First-principles data

| formula | space group | case | method | remark | result |
|---|---|---|---|---|---|
| monoclinic HfO2 | #14 | Ti substituting for Hf paired with interstitial H, M_tot = 1 μ_B at q = 0, M_tot = 0 μ_B at q = -1, metastable state at q = 0 | DD-r2SCAN | one charge is never the lowest (negative U); a lower electronic state was found; one vibration describes it poorly; such barriers missed their lab check, and real ones can be far lower | electron capture barrier Eb (classical, CCD, initial charge state q = 0) 0.67 eV; Marcus activation energy for electron capture by the defect in charge state 0 0.14 eV |
| diamond cubic Si | Fd-3m | Sn on Si's site next to Zn on Si's site, net spin 0 μB at charge 0 and 1 μB at charge -1 | HISS | from an extrapolated curve; such barriers missed their lab check, and real ones can be far lower | electron capture barrier Eb (classical, CCD, initial charge state q = 0) 0.90 eV |
| 3C-SiC | #216 | B substituting for Si, total magnetization (μB): 1 for q = 0, 0 for q = -1 | r²SCAN | such barriers missed their lab check, and real ones can be far lower | electron capture barrier Eb (classical, CCD, initial charge state q = 0) 0.10 eV |
| GaN | - | Mn substituting for Ga paired with a missing N atom, total magnetization (μB): 5 for q = 0, 4 for q = -1 | r²SCAN | such barriers missed their lab check, and real ones can be far lower | electron capture barrier Eb (classical, CCD, initial charge state q = 0) 0.14 eV; Marcus activation energy for electron capture by the defect in charge state 0 0.14 eV; height of the crossing point above the initial-state minimum in the configuration coordinate diagram, hole capture at q = -1 1.25 eV; Marcus barrier for valence-band hole capture by the -1 charge state 1.02 eV |